{"compound": "Mo(HI)(NH) adsorbed on Mo/N-terminated β-Mo2N(001)", "method": "r2SCAN+rVV10//rev-vdW-DF2", "remark": "the same calculation in rev-vdW-DF2 missed its lab check", "formation energy ΔE_f with respect to solid molybdenum and gaseous HI, NH3 and H2 [eV]": 0.12}
{"compound": "N DB with three Ga back bonds near the Si3N4/Al0.25Ga0.75N interfaces on the polar faces", "system": "0.9 Å into the Al0.25Ga0.75N from interface 2, the N face, (000-1), of Al0.25Ga0.75N against Si3N4, total charge 0, reaction: N• + H2 → N-H + H", "method": "r2SCAN+rVV10 + transition-state theory with a kT/h prefactor", "remark": "one path at one site in one model; the released atom ends up bonded, not free; not checked against measurements", "zero-point-corrected log10 of the reverse reaction rate in s⁻¹ at 125 °C": 1.3, "zero-point-corrected log10 of the reverse reaction rate in s⁻¹ at 400 °C": 6.3}
{"compound": "wurtzite gallium(III) nitride", "space_group": "P63mc", "system": "pair made of an O dopant on a N site and a F dopant on a N site, in the q = +1 charge state", "method": "r2SCAN", "QTAIM charge of a single Ga atom 0.8 Å away from the defect centre [e]": 1.08, "QTAIM charge of a single Ga atom 1.9 Å away from the defect centre [e]": 1.23, "mean Bader charge per atom for 2 Ga atoms lying 2.9 Å from the defect center [e]": 1.65, "mean Bader charge per atom for 2 Ga atoms lying 3.2 Å from the defect center [e]": 1.66, "QTAIM charge of a single N atom 3.4 Å away from the defect centre [e]": -1.60, "QTAIM charge of a single N atom 3.5 Å away from the defect centre [e]": -1.60}
{"compound": "pristine TiN(100)", "system": "reaction phenol → OPh* + H* (by O-H scission, with the H going to the surface's N), in-plane cell area 1.16 nm²", "method": "rev-vdW-DF2//r2SCAN+rVV10", "remark": "not checked against measurements", "reaction energy from the separated reactants to the adsorbed products [eV]": -1.12}
{"compound": "reaction CoCp2* → Co(Cp)* + (Cp)* on Al/Co-terminated CoAl(110)", "method": "optB88-vdW//rev-vdW-DF2", "remark": "this method puts whole depositions too far uphill; the program warned about an electronic state", "energy change of the surface reaction, each species adsorbed on its own [eV]": -1.52}
{"compound": "yttrium-doped Hf0.5Zr0.5O2 in the polar Pca2_1 phase, Y on 6.25% of cation sites with compensating V_O on 1.56% of O sites", "system": "(001) film, 0% epitaxial strain, one Hf15Zr15Y2O63 SQS supercell", "method": "r2SCAN+rVV10", "remark": "not checked against measurements", "cell length a [Å]": 5.262, "cell parameter b [Å]": 5.055, "lattice parameter c [Å]": 5.092}
{"compound": "zincite (zinc(II) oxide)", "system": "pair made of an O vacancy and a Li dopant on a Zn site, most stable configuration of each charge state", "method": "DD-r2SCAN", "remark": "not checked against measurements", "(-1/+1) charge transition level above the VBM [eV]": 2.66, "pressure coefficient of the (+1/-1) transition level relative to the valence band maximum [meV/GPa]": -55, "pressure coefficient of the depth of the (+1/-1) charge transition level below the conduction band edge [meV/GPa]": 71}
{"compound": "silanol-terminated SiO2 (α-cristobalite, (101) face) with 4.9 single ≡Si–OH sites per nm²", "system": "N atom (in C12H34N4Zr; bonded to H, 2 C and Zr; donating an H bond to O) of reacted Zr(NEtMe)4 (turned into C12H34N4Zr (with H2 from the slab, on O)), surface coverage 0.61 nm⁻²", "method": "r2SCAN ΔSCF on r2SCAN+rVV10 geometries", "remark": "its lab check passed, but had no case like this; other products may be lower", "N 1s BE (vs. E_vac of the adsorbate-free surface, one-point calibration to experiment) [eV]": 404.90}
{"compound": "gaseous AlMe2F", "system": "name: fluorodimethylaluminium", "method": "ωB97M-V//ωB97X-D3(BJ)", "C 2p character of the orbital vacated on vertical ionization [%]": 77, "Al 3p character of the orbital vacated on vertical ionization [%]": 7, "H 1s character of the orbital vacated on vertical ionization [%]": 5, "C 2s character of the orbital vacated on vertical ionization [%]": 4, "r_rms of the orbital vacated on vertical ionisation [Å]": 1.9}
{"compound": "clean surface of InGaZnO4 in the amorphous phase", "system": "reacted SiH2Cl2 (split into ClH2Si (on O and Zn) and Cl (on Ga)), surface coverage 0.86 nm⁻²", "method": "r2SCAN on r2SCAN+rVV10 geometries", "remark": "one small patch, and a learned potential made the glass; other products may be lower", "ΔVL on adsorption with respect to the adsorbate-free substrate [eV]": -0.37}
{"compound": "pristine InP(110)", "system": "Hf atom (bonded to 4 Cl, and to P of the surface) of intact adsorbed HfCl4, surface coverage 0.68 nm⁻²", "method": "r2SCAN on r2SCAN+rVV10 geometries", "ground-state Bader charge of Hf [e]": 2.25}
{"compound": "freestanding (100)-oriented antipolar Pbca HfO2 thin film with a thickness of 6 cation layers", "system": "reference cell for hkl: 10.0 × 5.2 × 5.0 Å, O → NH substitutions per face: 1 per 26 Å²", "method": "PBEsol on r2SCAN+rVV10 geometries", "remark": "not checked against measurements", "surface energy σ (mean of both faces, relative to the crystal and free NH3 and H2O at 0 K) [J m-2]": 2.7, "E_form referenced to monoclinic P21/c bulk and free molecular NH3 and H2O at 0 K [meV per cation]": 770.3, "ΔE_bulk of the parent phase relative to the m-phase (P21/c) [meV per cation]": 42.3, "reaction energy ΔE per replacement of O with NH on the pristine film, consuming NH3 and releasing H2O (negative if favourable) [eV]": 1.170}
{"compound": "pair of neutral Te and Pt atoms in vacuum", "system": "most stable electronic state found", "method": "scalar-relativistic r2SCAN", "HOMO energy at 0.4 Å [eV]": -3.24, "HOMO energy at 0.45 Å [eV]": -6.25, "HOMO energy at 0.5 Å [eV]": -6.99, "HOMO energy at 0.6 Å [eV]": -2.63, "HOMO energy at 0.7 Å [eV]": -3.96, "HOMO energy at 0.8 Å [eV]": -4.91}
{"compound": "clean (0001) surface of ruthenium", "system": "reaction Ru(cymene)(chd) → C16H21Ru* + H* (by C-H scission; Ru(cymene)(chd) = (1,3-cyclohexadiene)(p-cymene)ruthenium), in-plane cell area 1.01 nm²", "method": "optB88-vdW//r2SCAN+rVV10", "remark": "r2SCAN+rVV10 missed its lab check on barriers; a higher saddle may lie on the way; crowded by its periodic images", "E_TS − E(separated reactants) [eV]": -1.74}
{"compound": "Cu on Rh(111)-supported pseudomorphic bilayer Ir (one adatom)", "method": "transition-state theory on r2SCAN+rVV10 with PBEsol's prefactor", "remark": "not checked against measurements; the program warned about an electronic state; the slab's magnetism may be an artefact; the added element's arrangement is assumed", "k_hop per path along the easiest direction (T = 25 °C) [s⁻¹]": 4.8e+09, "k_hop per path along the easiest direction (T = 100 °C) [s⁻¹]": 1.6e+10, "k_hop per path along the easiest direction (T = 250 °C) [s⁻¹]": 6.6e+10}
{"compound": "amorphous In-Ga-Zn oxide (In:Ga:Zn = 1:1:2)", "system": "O atom (bonded to 1 In, 2 Ga and 1 Zn at 1.89 to 2.29 Å), defect-free, quenched sample 1", "method": "r2SCAN", "remark": "such values missed their lab check; a learned potential made the glass", "¹⁷O quadrupolar coupling constant C_Q [MHz]": -4.38, "quadrupolar asymmetry": 0.62}
{"compound": "pristine (110) facet of Ta", "system": "ordered monolayer of the phosphonic acid C12H27O3P (R-PO(OH)2 → RPO3* + H2, R = dodecyl), molecular coverage 3.72 nm⁻², 2 per periodic cell", "method": "r2SCAN+rVV10 on rev-vdW-DF2 geometries", "remark": "not checked against measurements", "reaction energy per molecule relative to the uncoated surface and gas-phase molecules (negative = favorable) [eV]": -5.33, "bare-surface work function Φ_0 [eV]": 5.01}
{"compound": "H-terminated Si(110) (one H per top-layer Si atom)", "system": "reaction Si-H* + B2H6 → Si-B2H5* + H2, 1.25 nm² periodic slab, gas held at 10 Pa", "method": "transition-state theory on optB88-vdW//r2SCAN+rVV10", "remark": "r2SCAN+rVV10 missed its lab check on sticking probabilities; a lower path may exist", "log10 of the net rate per site in s⁻¹ at 150 °C, ignoring competing reactions": -16.6, "log10 of the net rate per site in s⁻¹ at 250 °C, ignoring competing reactions": -13.1, "log10 of the net rate per site in s⁻¹ at 350 °C, ignoring competing reactions": -10.7, "log10 of the net rate per site in s⁻¹ at 450 °C, ignoring competing reactions": -8.9}
{"compound": "zirconium mononitride", "space_group": "Fm-3m", "system": "Ni_i migration", "method": "optB86b-vdW on r2SCAN geometries", "remark": "not checked against measurements", "migration energy for three-dimensional diffusion [eV]": 0.50, "highest saddle-point energy along the Ni diffusion path relative to bulk Ni [eV]": 6.26}
{"compound": "gaseous WF6(NHMe2)", "system": "name: (dimethylamine)hexafluorotungsten", "method": "PBE0-D3(BJ)//ωB97X-D3(BJ)", "remark": "not checked against measurements", "vertical ionization energy [eV]": 11.58, "adiabatic ionization potential (cation consists of loosely bound fragments) [eV]": 8.36, "vertical first electron affinity [eV]": 1.51, "AEA to a weakly bound anionic complex of fragments [eV]": 2.60, "anion VDE (anion is a weakly bound complex of fragments) [eV]": 3.73}
{"compound": "[SbCl(OH)3]⁻ dissolved in water", "system": "sawhorse structure, 2S + 1 = 1", "method": "B3LYP-D4/C-PCM with no outer waters", "bond distance R(Sb–Cl) [Å]": 2.902, "shortest distance from Sb to a coordinated hydroxide oxygen [Å]": 2.036, "longest Sb–OH bond length [Å]": 2.051}
{"compound": "Cr-doped 2H-MoS2 monolayer (free-standing) with Cr replacing Mo and a neighbouring adsorbed H atom", "method": "HSE06", "remark": "such sites, shapes and spins missed their lab check", "nearest-neighbor distance of the Cr atom (to S) in the +1 charge state [Å]": 2.29, "Cr Bader charge, charge state +1 [e]": 1.21, "nearest-neighbor distance of the H atom (to S) in the +1 charge state [Å]": 1.35, "out-of-plane height of H above the monolayer's outer atomic plane in the +1 charge state [Å]": 1.20, "H Bader charge, charge state +1 [e]": 0.10, "nearest-neighbor distance of the Cr atom (to S) in the 0 charge state [Å]": 2.29}
{"compound": "hydroxylated α-Al2O3(0001), with 15.3 bridging OH per nm²", "system": "band of the O-H stretch of hydrogen-bonded OH bonded to two Al (one mode per cell) at the reacting site after the step O-MoF5* + H2O → O-MoF4(OH)* + HF (earlier: MoF6 binds at O-H and loses F as HF), 1.4 nm² cell", "method": "rev-vdW-DF2", "remark": "the product may have lower forms", "mean length of the bonds involved in the stretch [Å]": 0.973}
{"compound": "SiF3_ads → SiF2_ads + F_ads on silicon-terminated NbSi2(10-12)", "method": "harmonic transition-state theory on r2SCAN+rVV10//rev-vdW-DF2", "remark": "the same calculation in rev-vdW-DF2 missed its lab check on barriers", "log10(k_1/s⁻¹), forward step, T = 200 °C": 10.3, "log10(k_1/s⁻¹), forward step, T = 300 °C": 10.6, "log10(k_1/s⁻¹), forward step, T = 400 °C": 10.9, "log₁₀(k_−1/s⁻¹), reverse step, per site with θ = 1 for each reacting adsorbate, T = 300 °C": 12.8}
{"compound": "aqueous-phase complexation reaction Ti(OH)4(H2O)2 + C2H2O4 ⇌ Ti(C2O4)(OH)2(H2O)2 + 2 H2O", "system": "ligand, in any protonation state: oxalate", "method": "PBE0-D3(BJ)/SMD//B3LYP-D4 with 12 explicit outer waters", "remark": "not checked against measurements, and ωB97M-V/SMD's mean absolute error on binding constants is 1.8 log units", "decadic logarithm of K_eq at 25 °C": 13.7}
{"compound": "the reaction CH2CH* → CH2* + CH* on Si-terminated PtSi(011) (axes b < a < c)", "method": "r2SCAN+rVV10//rev-vdW-DF2", "remark": "not checked against measurements; the surface itself rearranges", "energy change of the surface reaction, each species adsorbed on its own [eV]": 1.30}
{"compound": "polar orthorhombic (Pca21) ZrO2 with Y on 6.25% of the cation sites and Ta on 6.25% of the cation sites", "system": "polar-phase (001) in-plane lattice, ε_∥ = 0%, this phase in its lowest-energy epitaxial orientation, single quasirandom Zr28Y2Ta2O64 supercell", "method": "PBEsol", "remark": "not checked against measurements", "minimum pseudocubic lattice parameter [Å]": 5.059, "intermediate pseudocubic lattice constant [Å]": 5.079, "long-axis lattice parameter of the pseudocubic cell [Å]": 5.260}
{"compound": "the gas-phase dissociation InMeEt → InEt + CH3", "method": "ωB97M-V//ωB97X-D3(BJ)", "remark": "not checked against measurements", "bond cleavage energy at 0 K [eV]": 1.18}
{"compound": "bare W(110) versus amorphous Si3N4 with 4.3 NH2 and 4.3 NH per nm²", "system": "initial uptake of tetrakis(dimethylamido)hafnium after the inhibitor hexamethyldisilazane (100 Pa; a full layer wherever it stays), precursor at 10 Pa", "method": "transition-state theory on rev-vdW-DF2//r2SCAN+rVV10 (no better than guessing on published processes)", "remark": "this method missed its lab check on sticking probabilities; first steps on ideal surfaces, not a film's selectivity; one patch of a glass that a learned potential made; the slab has a lower form; this approach missed its lab check on selectivity", "lg of the substrate-to-substrate uptake rate ratio, W(110) divided by Si3N4, T = 150 °C": -9.7, "lg of the substrate-to-substrate uptake rate ratio, W(110) divided by Si3N4, T = 250 °C": -7.9, "lg of the substrate-to-substrate uptake rate ratio, W(110) divided by Si3N4, T = 350 °C": -6.6}
{"compound": "the aqueous oxidation of the Si-H bond of Si(OH)2F-H by HO2⁻", "system": "3 further explicit waters, etchant at 1 mol/L, multistep oxidation", "method": "ωB97M-V/C-PCM//B3LYP-D4", "remark": "this method missed its lab check; probably too high, as this functional overestimates saddles with a long O-O bond", "Δ‡G at 25 °C (greatest increase from the reactants or any preceding local minimum) [kJ mol⁻¹]": 67.9, "log10(k_Eyring/s⁻¹) per bond at 25 °C with 1 mol/L etchant": 0.9}
{"compound": "a-Si3N4 with 4.3 NH2/nm² and 4.3 NH/nm²", "system": "bis(ethylcyclopentadienyl)ruthenium adsorbed on a full inhibitor layer of trichloro(propyl)silane (bound by Si(nPr)Cl3 + H* → SiC3H7Cl2* + HCl; 2.6 per nm²), 1.16 nm² periodic slab, gas held at 10 Pa", "method": "transition-state theory on ωB97M-V//r2SCAN+rVV10", "remark": "not checked against measurements; one patch of a glass that a learned potential made; the slab has a lower form; with estimated vibrations", "log10 θ_eq of the intact molecule at 250 °C, neglecting reactions": -5.4}
{"compound": "tungsten carbide", "space_group": "P-6m2", "system": "vacancy-mediated Si diffusion, replacing carbon, with a carbon-site vacancy as its partner", "method": "PBEsol on r2SCAN geometries", "remark": "not checked against measurements; activation energies built on it missed their lab check", "migration barrier within the (001) plane [eV]": 3.31, "upper limit on the migration energy for diffusion in all three dimensions [eV]": 6.61, "peak energy of the highest impurity–vacancy exchange step, measured from the most strongly bound impurity–vacancy pair [eV]": 2.26}